First-principles data

Calculations on polar orthorhombic (Pca21) HfO2 with Al on 6.25% of the cation sites, Gd on 6.25% of the cation sites and compensating vacancies on 3.12% of the O sites (stress-free, one quasi-random Hf28Al2Gd2O62 cell, single domain, axis 1 the long one and 3 along the polarization as counted from fluorite) with PBEsol (remark: not checked against measurements; the polar phase is strongly distorted) yield a piezoelectric tensor element e31 of -0.04 C/m², a piezoelectric tensor element e32 of -0.77 C/m², a piezoelectric tensor element e15 of 0.24 C/m² and a piezoelectric tensor element e24 of 1.38 C/m².